Calculated properties

We ran SevenNet-0 (machine-learned potential) on Sc5In4Ga (P4/mmm) and found that its lowest optical phonon at the zone centre (negative if imaginary) is 32.89 cm⁻¹.
In the lab, Pb3O4 (red lead, P42/mbc) shows a band gap of 2.25 eV. We ran vdW-DF3-opt1 on lead(II,IV) oxide (Pbam) and found that its computed band gap is 1.19 eV.
When a sheet of InNbO3 (R-3) (1 layer) is calculated with mBEEF, the electron affinity is 3.45 eV.
We ran r²SCAN on lutetium at the yttrium position (15-fold site) in Y5Sb3 (P6_3/mcm) (substituted fraction x = 1/20) and found that its lattice constant a is 8.970 Å, its lattice constant c is 6.328 Å, its mean distance from the doped site to its 15 nearest neighbours is 3.623 Å and its change in volume per atom is -0.416 %.
When the (010) surface plane of IrCo5Al6 (Cmmm) (12.1 Å thick film) is calculated with r²SCAN, the work function is 4.94 eV.
When a neutral missing zinc atom (4-fold site) in BaPtZn3 (I4mm) (25-atom supercell, elemental reference states) is calculated with HSE06 (remark: doubtful: it includes the strain energy of another functional's geometry), the formation energy is 0.68 eV.
When the (001) surface plane of VW (Imma) (17.4 Å thick film) is calculated with r²SCAN, the density of states within about 0.2 eV of the Fermi level is 0.867 states/eV per atom.
When the (010) surface plane of Ir2MnTe6 (C2/m) (4.0 Å thick film) is calculated with HSEsol, the computed band gap is 0.00 eV.
We ran r²SCAN on titanium(II) sulfide (P6_3/mmc) and found that its density of states within about 0.4 eV of the Fermi level is 0.608 states/eV per atom.
When Na substituting for Gd in M-type GdTaO4 (C2/c) (1 in 4) is calculated with PBEsol, the lattice constant a is 7.005 Å, the lattice constant b is 10.97 Å, the lattice constant c is 5.061 Å, the mean distance from the doped site to its 8 nearest neighbours is 2.490 Å and the change in volume per atom is 0.719 %.
We ran HSE06 on the (11-20) surface of Al4P3As (P3m1) (9.7 Å film) and found that its mean distance to the nearest neighbour is 2.346 Å, its distance between the film's outermost nuclei is 8.428 Å and its shortest distance between two atoms is 2.290 Å.
We ran OFR2 on LaYFe2CSi2 (Cm) (remark: doubtful: it includes the strain energy of another functional's geometry) and found that its formation energy is -0.66 eV per atom.
When a neutral missing tantalum atom (6-fold site) in Ba2Ta5O9 (P4/mmm) (32-atom supercell) is calculated with HSE06, the density of states within about 0.4 eV of the Fermi level is 0.096 states/eV per atom.
We ran r²SCAN on the (110) surface plane of TiPd2Zn3 (P4mm) (9.0 Å thick film) and found that its work function is 4.55 eV.
When iron at the molybdenum position in A15 Mo3Pt (Pm-3n) (substituted fraction x = 1/24) is calculated with PBEsol, the density of states within about 0.4 eV of the Fermi level is 0.984 states/eV per atom, the spin polarisation near the Fermi level is -2.82 %, the net spin moment of the cell is 0.975 μB and the largest spin moment on one atom is 1.593 μB.
When the (100) surface plane of ScIn3GaN5 (Imm2) (5.2 Å thick film) is calculated with r²SCAN+D3(BJ)-ATM (remark: doubtful: the cells may differ in a second way, such as a distortion that only some of them made, so their differences needn't come from the stated change), the surface energy is 1.78 J/m².